Calculated properties

According to DFT-r2SCAN, FeOCl·H2O (P2_1) has a maximum local magnetic moment of 3.50 μB, a μ_0M_s of 0.00 T and an energy gain of the FM state over the most stable alternative spin configuration of -302 meV per magnetic atom.